Calculations on thermal Ni ALD on Ni(111) with CpNiNO dosed first, NH3 second and H2 third (doses: 10 Pa for 2 s then 100 Pa for 10 s then 100 Pa for 10 s, with 5 s purges) with a mean-field microkinetic model on r2SCAN+rVV10//rev-vdW-DF2 (worse than guessing on published processes) (remark: this model missed its lab check; the model has no sink for the precursor's carbon, so any that stays limits growth; no sign that the precursor is stable; the window has gaps) yield an atomic layer deposition window, upper temperature (scanned 50–400 °C) of 400 °C.
With a mean-field microkinetic model on rev-vdW-DF2 (worse than guessing on published processes), we obtain for thermal ALD of Ir on Ir(100) from Ir(CH2CHCHCH2)Cp, then O2, then H2 (doses: 10 Pa for 2 s then 100 Pa for 10 s then 100 Pa for 10 s, with 5 s purges) (remark: this model missed its lab check; the model has no sink for the precursor's carbon, so any that stays limits growth; no sign that the precursor is stable; the precursor may go on decomposing, so the real window may end far lower; the film may be impure; near this end, the outcome rests on a by-product's vapour pressure, which is very unsure) an atomic layer deposition window, upper temperature (scanned 50–400 °C) of 350 °C.
With a mean-field microkinetic model on optB88-vdW//rev-vdW-DF2 (worse than guessing on published processes), we obtain for Rh thermal ALD on Rh(100) with CpRh(cod) as precursor and O2 as co-reactant (doses: 10 Pa for 2 s then 100 Pa for 10 s, with 5 s purges, cod: 1,5-cyclooctadiene) (remark: this model missed its lab check; the model has no sink for the precursor's carbon, so any that stays limits growth; no sign that the precursor is stable; saturation is unsure, as dense layers rebuild the surface) an atomic layer deposition window, upper temperature (scanned 50–400 °C) of 400 °C.
With a mean-field microkinetic model on r2SCAN+rVV10//rev-vdW-DF2 (worse than guessing on published processes), we obtain for thermal ALD of Mo on Mo(110) from Mo(C6H6)(CO)3, then O2, then CH3OH (doses: 10 Pa for 2 s then 100 Pa for 10 s then 100 Pa for 10 s, with 5 s purges) (remark: this model missed its lab check; the model has no sink for the precursor's carbon, so any that stays limits growth; no sign that the precursor is stable; saturation is unsure, as dense layers rebuild the surface; the window has gaps) an atomic layer deposition window, upper temperature (scanned 50–400 °C) of 350 °C.